Computed values

an Au$_{5}$Ag$_{4}$(100) slab [I4/mmm, no. 139] (film thickness 17.3 Å) was studied in HSE12s, where its computed band gap equals 0.00 eV.
Within GGA-PBEsol, the (11-20) surface of La2Pd2SiAs [P-6m2] (10.7 Å film) is found to have a computed band gap of 0.00 eV.